Computed values

Formula	Symmetry	System	Functional	Result
Cr4Ru	I4/m, no. 87	ε_biax = +2% in the (001) plane, all other strains zero	r2SCAN	N(E) within ~0.2 eV of EF 1.121 states/eV per atom; total energy per atom referenced to zero strain 19.09 meV per atom; ⟨σ∥⟩ (tension positive) 12.20 GPa
AgTi	P-6m2, no. 187	-	HSE06	N(E) within ~0.2 eV of EF 0.457 states/eV per atom
NiAl4	R-3m, no. 166	keeping the AgAl4 lattice	PBEsol	N(E) within ~0.2 eV of EF 0.425 states/eV per atom
WMoIrRu	Pmmm, no. 47	-	HSE06	N(E) within ~0.2 eV of EF 0.585 states/eV per atom; mean Fermi speed 7.430 10⁵ m/s
IST	I4/mmm, no. 139	-	PBEsol	N(E) within ~0.2 eV of EF 0.349 states/eV per atom
ordered TiS1.5Se0.5	Pm, no. 6	-	vdW-DF-cx	N(E) within ~0.2 eV of EF 0.210 states/eV per atom
ZrAuAg4	P6/mmm, no. 191	keeping the ZrAuZn4 lattice	r2SCAN	N(E) within ~0.2 eV of EF 0.466 states/eV per atom
ZrTiTe4	P2/m	+1.2% biaxial strain in the (100) plane	r²SCAN+D3(BJ)	N(E) within ~0.2 eV of EF 0.311 states/eV per atom; total energy per atom referenced to zero strain 2.507 meV per atom; ⟨σ∥⟩ (tension positive) 1.143 GPa
Re5Ga	Cmmm	-	r2SCAN	N(E) within ~0.2 eV of EF 0.892 states/eV per atom
Nb2TaRh	P4/mmm, no. 123	-	LAK	N(E) within ~0.2 eV of EF 0.903 states/eV per atom; mean Fermi speed 3.731 10⁵ m/s
cubic perovskite BaNbO3	Pm-3m, no. 221	at a pressure of 10 GPa	HSEsol	N(E) within ~0.2 eV of EF 0.166 states/eV per atom
MoRu	Pmma, no. 51	-	HSE12s	N(E) within ~0.2 eV of EF 0.889 states/eV per atom; mean Fermi speed 4.213 10⁵ m/s